Calculated properties

wurtzite GaN (P63mc), Fe on Ga's site next to Li on Ga's site, charge 0, spin 5/2, about C1 symmetry, nucleus: Ga with 4 N at 1.93 to 1.95 Å, 5.54 Å from the atom with the most spin by HSE (remark: the ground state is unsure; may be spin-contaminated; the isotropic part lacks core polarization) => principal ⁶⁹Ga hyperfine value (smallest in size) -19.2 MHz, principal ⁶⁹Ga hyperfine value (middle in size) -19.7 MHz, principal ⁶⁹Ga hyperfine value (largest in size) -19.9 MHz
β-Ga2O3 (C2/m), Li on Ga's site next to Si on Ga's site, charge 0, spin 1/2, on the Ga site with 4 O at a mean 1.84 Å and the Ga site with 4 O at a mean 1.84 Å, about C1 symmetry, nucleus: Ga with 4 O at 1.81 to 1.89 Å, 1.89 Å from the atom with the most spin by HSE (remark: the isotropic part lacks core polarization) => principal ⁶⁹Ga hyperfine value (smallest in size) -80.3 MHz, principal ⁶⁹Ga hyperfine value (middle in size) -83.4 MHz, principal ⁶⁹Ga hyperfine value (largest in size) -85.6 MHz